According to r²SCAN+rVV10, orthorhombic NaAgSiS3 [No. 20] has a density ρ of 3.24 g/cm³, an E_compound − E_competing phases of 30 meV per atom and an E_coh of 3.86 eV/atom. At the r²SCAN level, tetragonal Li2SbAs [No. 82] shows a net magnetic moment μ of 0.00 μ_B/atom. At the r²SCAN level, monoclinic Zr23O4N28(010) surface [No. 12] shows a surface energy per unit area of 2.06 J/m^2. According to r²SCAN, triclinic Ba3PbBi4O12 [No. 1] has an atomic volume of 16.5 Å³/atom. According to r²SCAN+rVV10, FrGaTe2 [I4/mcm] has a net magnetic moment μ of 0.00 μ_B/atom. At the a fit to the RPA's screening (on r²SCAN's bands) level, half-Heusler TaIrGe shows a screening wavenumber of 1.43 Å⁻¹. According to r²SCAN+rVV10, Cd3Te2Se [Cc] has a CB to CB+1 separation ΔE at the CBM k-point of 1.25 eV, a smallest separation ΔE_min to the next band for near-edge hole states of 0.00 eV, an effective hole mass mh* along the direction of smallest mass of 0.43 m_e, a maximum eigenvalue of the hole effective-mass tensor of 0.94 m_e, an abs(Ev↑ − Ev↓) of 0.00 eV and a splitting between the top two valence bands at the VBM of 0.02 eV. At the r²SCAN+U+rVV10 level, monoclinic Rb2Cu3O4 [No. 12] shows an atomic volume of 16.7 Å³/atom.